Computed values

MgO (100) [Fm3̄m]/SrCuAs (101̄0) [P6₃/mmc] stack
functional: r2SCAN+rVV10
work of separation: 0.621 J m⁻²
shortest interatomic distance across the interface: 2.04 Å
potential step due to the interface dipole: -0.985 eV

TmMg (110) [Pm3̄m]/Ga₂Te₅ (121) [I4/m] stack
functional: r2SCAN+rVV10
remark: this method failed a lab check: work of separation
work of separation: 2.06 J m⁻²

Ta₆CN₂ in P3̄1m
functional: r2SCAN+rVV10
magnetic moment: 0.00 Bohr magnetons per atom

R-3m RbNdS2(0001) on R-3m RbHoSe2(0001), fit 2
functional: r2SCAN+rVV10 with HSE06 band edges
remark: 4f levels left out
VBO (RbNdS₂ relative to RbHoSe₂): -0.740 eV
CBO (RbNdS₂ relative to RbHoSe₂): -0.229 eV

TbAs (100) [Fm3̄m]/CaS (100) [Fm3̄m] stack
functional: r2SCAN+rVV10
shortest interatomic distance across the interface: 2.88 Å
potential step due to the interface dipole: 0.793 eV

BN (0001) [P6₃/mmc] on HfO₂ (001) [P4₂/nmc]
functional: r2SCAN+rVV10 with HSE06 band edges
VBO (BN relative to HfO₂): 2.50 eV
CBO (BN relative to HfO₂): 1.71 eV

amorphous La1O1.09N0.27 on GaN
functional: r2SCAN with hybrid band edges
remark: a learned potential made the glass
valence band offset (VBO, barrier for holes from GaN into La₁O₁.₀₉N₀.₂₇): -0.727 eV

1L-ZrS₂/1L-HfS₂
functional: r2SCAN+rVV10 with HSE06 band edges
remark: this method failed a lab check: barrier for holes
VBO (HfS₂ relative to ZrS₂): 0.107 eV